Ti₃C₂ [P-3m1, No. 164], lattice parameters set to Zr₃C₂ values by DFT-LDA (remark: doubtful: a control may not isolate what it is meant to, or may not be quite as described) → density of states within about 0.2 eV of the Fermi level 0.657 states/eV per atom